First-principles data

| Formula | System | Functional | Remark | Frequency at which the cumulative κ<sub>L</sub> reaches 50% of its total [THz] | MFP at the 50% point of the phonon thermal conductivity accumulation function [nm] |
|---|---|---|---|---|---|
| zinc-blende carborundum | Zn<sub>Si</sub>, neutral, 2 unpaired electrons, 1e20 defects/cm³, 300 K, relaxation-time approximation | PBEsol (partly with r²SCAN force constants) + T-matrix and Boltzmann transport | the same calculation in r2SCAN missed its lab check; leaves out scattering by the defect's spin or reorientation; may not be converged in the phonon mesh; rough, as its spin state depends on the k-points | 2.0 | 1300 |